Computed values

Compound	Space group	Theory	Result
B2 MgAu	-	r2SCAN	nearest neighbours (Mg–Au) 2.83 Å
NaTlZnI4	P21/m	r²SCAN+rVV10	nearest neighbours (Zn–I) 2.59 Å; nearest neighbours (Na–I) 3.15 Å; nearest neighbours (Tl–I) 3.42 Å
Ba8P5I	I-4	r²SCAN+rVV10	nearest neighbours (Ba–P) 3.16 Å; nearest neighbours (Ba–I) 3.49 Å
Ti₃Mn₂Co	P4/mmm	r2SCAN	nearest neighbours (Ti–Mn) 2.56 Å; nearest neighbours (Ti–Co) 2.59 Å